Simulation summary

a Ge dangling bond (backed by two Si and one Ge) with added OH near the interface of SiO2 on relaxed Si0.25Ge0.75(001), 1.4 Å into the Si0.25Ge0.75 from interface 1 by r2SCAN (remark: one site in one model; the site was built around H, so may be tight; a lower structure may be missing; its depth differs with its charge; not checked against measurements) → binding energy (positive if bound) relative to a free OH radical (charge 0 before and after) 3.61 eV, binding energy (positive if bound) relative to a free OH radical (Fermi level at the VBM of Si0.25Ge0.75) 3.61 eV, binding energy (positive if bound) relative to a free OH radical (Fermi level at mid-gap of Si0.25Ge0.75) 3.61 eV, binding energy (positive if bound) relative to a free OH radical (Fermi level at the CBM of Si0.25Ge0.75) 3.42 eV
an O vacancy with added OH near the interface of Si4O5N2 on Si(001), 0.3 Å into the amorphous Si4O5N2 from interface 1 by HSE06 (remark: one site in one model; a lower structure may be missing; its depth differs with its charge; not checked against measurements) → binding energy (positive if bound) relative to a free OH radical (charge 0 before and after) 3.39 eV, binding energy (positive if bound) relative to a free OH radical (Fermi level at mid-gap of Si) 3.39 eV, binding energy (positive if bound) relative to a free OH radical (Fermi level at the CBM of Si) 3.59 eV
Si dangling bond (backed by three O) with added OH near the interface of SiO2 on Si(001) (model 2), depth in a-SiO2 = 2.6 Å, relative to interface 1 by HISS (remark: one site in one model; the site was built around H, so may be tight; a lower structure may be missing; its depth differs with its charge; not checked against measurements) → binding energy (positive if bound) relative to a free OH radical (charge 0 before and after) 6.04 eV, binding energy (positive if bound) relative to a free OH radical (Fermi level at mid-gap of Si) 6.04 eV, binding energy (positive if bound) relative to a free OH radical (Fermi level at the CBM of Si) 6.04 eV
SiO2 layer on Si0.5Ge0.5(001) strained to match silicon in-plane, Si dangling bond (backed by two Si and one Ge, a centre of the Pb family) with added OH near the interface, 0.9 Å from interface 1 on the Si0.5Ge0.5 side by r2SCAN (remark: one site in one model; the site was built around H, so may be tight; a lower structure may be missing; includes a wider rearrangement of the stack; not checked against measurements) → binding energy (positive if bound) relative to a free OH radical (charge 0 before and after) 4.93 eV, binding energy (positive if bound) relative to a free OH radical (Fermi level at the VBM of Si0.5Ge0.5) 4.93 eV, binding energy (positive if bound) relative to a free OH radical (Fermi level at mid-gap of Si0.5Ge0.5) 4.82 eV, binding energy (positive if bound) relative to a free OH radical (Fermi level at the CBM of Si0.5Ge0.5) 4.61 eV
Si dangling bond (backed by two C and one N) with added OH near the interface of nitrided SiO2 on 4H-SiC(11-20), d = 0.7 Å into 4H-SiC from interface 1 by HISS (remark: one site in one model; the site was built around H, so may be tight; a lower structure may be missing; its depth differs with its charge; not checked against measurements) → binding energy (positive if bound) relative to a free OH radical (charge 0 before and after) 5.62 eV, binding energy (positive if bound) relative to a free OH radical (Fermi level at the VBM of 4H-SiC) 3.98 eV, binding energy (positive if bound) relative to a free OH radical (Fermi level at mid-gap of 4H-SiC) 5.62 eV, binding energy (positive if bound) relative to a free OH radical (Fermi level at the CBM of 4H-SiC) 5.16 eV